Simulation summary

Calculations on InY2N3 (space group P-3m1) (+1% uniaxial strain parallel to [0001]) with LDA yield a lattice constant a of 3.372 Å, a c lattice constant of 16.44 Å, a volumetric mass density of 6.863 g cm⁻³, a mean nearest-neighbour distance of 2.376 Å, a shortest Y–neighbor distance in the first coordination shell of 2.361 Å and a maximum first-shell bond length around yttrium of 2.409 Å.
Calculations on AuPd (space group Pm-3m) with r2SCAN yield an electronic density of states near the Fermi level (within about 0.2 eV) of 0.601 states/eV per atom.